Calculated properties

Formula  Space group  Method  Mean electron effective mass [m_e]
Pd2AuBr6  C2/m  r2SCAN+rVV10  1.20
C14H10IN  #9  r2SCAN+rVV10  6.90
BiCoO(AsO4)  P-1  r2SCAN+U  1.40
AcGaZrO5  C2/c  r²SCAN  0.47
KTlCO3  #15  r²SCAN  0.80
InS2BrO8  #12  r²SCAN  0.84
NaNpO3  #9  r²SCAN  3.80
Li6TlNbO6  #166  r²SCAN  1.10